First-principles data

YGa2AlN4 (space group I-4) | DFT-r2SCAN | lowest optical phonon frequency at Γ (imaginary shown as negative): 191.2 cm^-1 | relative permittivity ε$_r$ (electronic contribution, averaged over directions): 5.680 | mean long-wavelength refractive index: 2.383 | birefringence n$_∥$ − n$_⊥$ relative to the optic axis: 0.022
Fe2GaGe (space group Fm-3m) | DFT-r2SCAN | density of states within about 0.2 eV of the Fermi energy: 0.802 states/eV per atom | mean carrier speed at the Fermi energy: 3.265 10⁵ m/s
NiPt5Co2 (space group I4/mmm) | DFT-HSE06 | formation enthalpy: -0.4 eV per atom
Ga5Al3P8 (space group P3m1) | PET-OMat-S (machine-learned potential) | mean atomic volume: 21 Å^3/atom
In$_2$CS (space group No. 122) | PET-OMat-S+D3(BJ) (machine-learned potential) | mean atomic volume: 21 Å^3/atom
CdI2-type vanadium diiodide (space group No. 164), uniaxial strain ∥ [1$\bar{1}$00]: -3% | HSE06+D3 (remark: without LO-TO splitting) | top zone-centre optical mode: 218 cm^-1
ilmenite nickel titanium oxide (space group No. 148) | B3LYP (remark: not the ground state) | largest on-site spin moment: 1.712 μ_B; vs experimental value: ordered moment = 2.25 μB (ilmenite, for Ni)
zinc(II) sulfide (ZnS) (space group No. 156), +1.6% (0001) biaxial strain | DFT-HSE06 | calculated E$_g$: 3.3 eV; vs experimental value: unstrained ZnS (β (cubic)): band gap = 3.6 eV (direct)